DFT results

α-AlPO4 / r²SCAN / mass density 2.61 g/cm3 / E_compound − E_competing phases -81 meV/atom / atomization energy per atom 5.92 eV atom⁻¹; vs measured: density 2.59 g/cm³ (hexagonal, 298 K)
In3SbTe2 (I4/mmm, tetragonal) / r²SCAN+rVV10 / mass density 6.93 g/cm3 / E_compound − E_competing phases 51 meV/atom / atomization energy per atom 2.93 eV atom⁻¹ / DOS at EF 0.29 per eV per atom
SrPdP (P213, cubic) / r²SCAN / mass density 5.63 g/cm3 / E_compound − E_competing phases 17 meV/atom / atomization energy per atom 4.19 eV atom⁻¹ / DOS at EF 0.19 per eV per atom
Ni3InAs (Pbcm, orthorhombic) / r²SCAN / mass density 8.88 g/cm3 / E_compound − E_competing phases 18 meV/atom / atomization energy per atom 4.06 eV atom⁻¹ / DOS at EF 0.49 per eV per atom